Bi₆WO₁₂ in R3̄, rhombohedral, (101̄0)-oriented surface, outermost layer Bi, subsurface BiO (out of BiO₂), a half layer of O, O (out of BiO₂) and BiO₂ | DFT-r2SCAN | E_surf: 0.31 J/m^2